Computed values

r²SCAN predicts that MoCo [Pm-3m] (on the lattice of TiCo) has a bulk elastic modulus of 247 GPa.
GGA-PBEsol predicts that Ti2Cu2WRu3 [No. 99] (in the Ta2Ti2WRu3 lattice) has a bulk elastic modulus of 102 GPa.
r²SCAN predicts that W2RuPt [No. 123] (in the W2RuNi lattice) has a bulk elastic modulus of 452 GPa.
r²SCAN gives Mn2Ru4SiGe [No. 123] a bulk elastic modulus of 248 GPa.